First-principles data

With r2SCAN meta-GGA, we obtain for Ba<sub>3</sub>Au<sub>3</sub>In<sub>6</sub>SiGe<sub>2</sub> [Fmm2] an average distance from Si to the nearest atom of 2.464 Å. Calculations on Bi substituting for Sb in K2TlSbCl6 [R3] (1 in 4) with HSE06 hybrid DFT yield a calculated largest E<sub>g</sub> near the Fermi energy of 3.281 eV and a calculated gap between the highest occupied and lowest unoccupied levels of 3.281 eV. With r2SCAN meta-GGA, we obtain for the (100) surface of BaRuP [P4/nmm] (4.0 Å film) a specific surface energy of 1.05 J/m2. Calculations on the (010) surface plane of Ni<sub>3</sub>CuSn<sub>3</sub> intermetallic [Cm] (10.1 Å film) with TM (remark: doubtful: it includes the strain energy of another functional's geometry) yield a specific surface energy of 1.44 J/m2. Calculations on Mg-site Mn (MnMg) (5-fold site) in Mg<sub>3</sub>BN<sub>3</sub> [P4/mmm] (1 in 24) with evGW0@r²SCAN yield a calculated largest E<sub>g</sub> near the Fermi energy of 1.062 eV and a calculated gap between the highest occupied and lowest unoccupied levels of 1.062 eV. With HSE06 hybrid DFT, we obtain for Os-site Nb (NbOs) in OsClBr<sub>3</sub> [Cc] (1 in 6) (remark: doubtful: it includes the strain energy of another functional's geometry) an energy of substitution of -4.26 eV. With mBEEF, we obtain for a nanosheet of Hf<sub>2</sub>ZrS<sub>4</sub>Se<sub>2</sub> a conduction band minimum below the vacuum level of 5.24 eV. Calculations on Au-site Ag (AgAu) (site 2 of 3) in strontium gold copper silicide (Sr<sub>2</sub>Au<sub>4</sub>CuSi<sub>3</sub>) [P-4m2] (1 in 12) with r2SCAN meta-GGA yield an energy of substitution of 0.50 eV. Calculations on Zn2Al3MnS8 [R-3m] with HSE06 hybrid DFT yield a calculated electronic band gap of 0.00 eV. With DFT (PBEsol), we obtain for δ-PtBi<sub>2</sub> a frequency of the lowest Γ-point optical mode (negative values denote imaginary frequencies) of 51.69 1/cm. Calculations on a neutral P antisite on the Cu site (PCu) (site 2 of 2) in ordered ZrCuGe<sub>0.5</sub>Si<sub>0.5</sub>P [P-4m2] (32-atom cell, from the pure elements) with r2SCAN meta-GGA yield a formation energy of 3.23 eV. With MACE-MPA-0 (machine-learned potential), we obtain for Sb-site S (SSb) in Ga<sub>4</sub>GeSb<sub>2</sub>Se [I-42m] (1 in 10) an energy of substitution of -0.71 eV. With rVV10, we obtain for ordered TiPtS<sub>3</sub>Te<sub>0.5</sub>Se<sub>0.5</sub> [P1] an incompressibility of 41 GPa. With r2SCAN meta-GGA, we obtain for a neutral W vacancy in Nb6WRh [I4/mmm] (32-atom cell) a mean radial shift ⟨Δr⟩ of the defect's first neighbours (negative if inward) of -0.032 Å and a largest atomic shift in the host crystal of 0.036 Å. Calculations on Ca<sub>4</sub>GeTe<sub>4</sub>S [I4] with r2SCAN meta-GGA yield an electron band mass of 0.46 m₀. Calculations on a neutral K vacancy (site 1 of 2) in K3HfTa2O9 [P-3m1] (45-atom cell, from the pure elements) with DFT (PBEsol) yield a formation energy of 4.69 eV. Calculations on the (001) surface of YCu4 [I4/mmm] (8.9 Å film) with optB86b-vdW yield a workfunction of 3.64 eV. With HSE06 hybrid DFT, we obtain for Y substituting for Cr in TiCr2 [Fd-3m] (1 in 16) a D(E) averaged from about 0.4 eV below to about 0.4 eV above E<sub>F</sub> of 0.527 states/eV per atom. With HSE06 hybrid DFT, we obtain for the (100) surface of PdAu3In2 [C2/m] (5.9 Å film) a calculated electronic band gap of 0.00 eV. Calculations on a neutral As vacancy defect (VAs) (site 1 of 3) in In<sub>4</sub>Al<sub>2</sub>P<sub>3</sub>As<sub>3</sub> [R3] (24-atom cell, from the pure elements) with SOGGA (remark: doubtful) yield a formation energy of 1.73 eV. With rev-vdW-DF2, we obtain for Ti-site Ta (TaTi) (site 1 of 5) in TiAl intermetallic [P3m1] (1 in 20) a D(E) averaged from about 0.4 eV below to about 0.4 eV above E<sub>F</sub> of 0.888 states/eV per atom. Calculations on ordered Ba<sub>1.5</sub>Ca<sub>0.5</sub>LaNbO<sub>6</sub> [Pm] with BLYP (remark: doubtful: it includes the strain energy of another functional's geometry) yield an energy of mixing ΔE<sub>mix</sub> (reference states: Ba<sub>2</sub>LaNbO<sub>6</sub> and Ca<sub>2</sub>LaNbO<sub>6</sub>, both in space group C2/m) of 22.05 meV atom⁻¹. With r2SCAN meta-GGA, we obtain for the (11-20) surface plane of Sr<sub>6</sub>Pt<sub>2</sub>Au intermetallic [P-31m] (11.1 Å film) a nearest-neighbor distance averaged over all atoms of 2.972 Å, a slab thickness between the outermost nuclei of 9.801 Å and a minimum atomic pair distance r<sub>min</sub> of 2.897 Å. With HSE06 hybrid DFT, we obtain for the (010) surface plane of hafnium tungsten ruthenium oxide (HfW<sub>2</sub>RuO<sub>8</sub>) [Cmm2] (3.4 Å film) a conduction band minimum below the vacuum level of 6.22 eV. With r²SCAN+D3(BJ), we obtain for LiIn2BiS2 [I-4m2] an average volume per atom of 26.7 A^3/atom. Calculations on neutral interstitial H (H<sub>i</sub>) in simple hexagonal graphite (C) (72-atom cell) with r²SCAN+rVV10 yield a largest atomic shift in the host crystal of 0.120 Å. Calculations on a sheet of PtSSe [Pm] (1 layer) with DFT (PBEsol) yield an IP of 5.90 eV. With MS-B86bl, we obtain for Hf<sub>4</sub>PtGa<sub>3</sub> intermetallic [Pmm2] a D(E) averaged from about 0.4 eV below to about 0.4 eV above E<sub>F</sub> of 0.565 states/eV per atom. Calculations on the (100) surface plane of strontium aluminum telluride (SrAl<sub>2</sub>Te<sub>4</sub>) [P4/nbm] (12.3 Å film) with r2SCAN meta-GGA yield a calculated electronic band gap of 2.21 eV. Calculations on S-site P (PS) (site 2 of 2) in ordered SrS<sub>0.8</sub>Se<sub>0.2</sub> [C2/m] (1 in 12) with DFT (PBEsol) (remark: doubtful: two programs disagree under PBEsol) yield a largest local magnetic moment (spin contribution) of 0.555 μ_B. With r2SCAN meta-GGA, we obtain for a neutral Ni vacancy defect (VNi) in lanthanum scandium nickel sulfide (LaScNiS<sub>3</sub>) [P2<sub>1</sub>/m] (24-atom cell) a mean radial shift ⟨Δr⟩ of the defect's first neighbours (negative if inward) of 0.007 Å and a largest atomic shift in the host crystal of 0.100 Å. With r2SCAN meta-GGA, we obtain for CaMgCu intermetallic [P4/nmm] an average volume per atom of 23.1 A^3/atom.